Computed values

Within RPBE, a lone Ni adatom on stepped Pd(111) at the B step (triangular microfacet) (remark: the slab's magnetism may be an artefact) is found to have an energy at the step's foot relative to the terrace of -0.624 eV.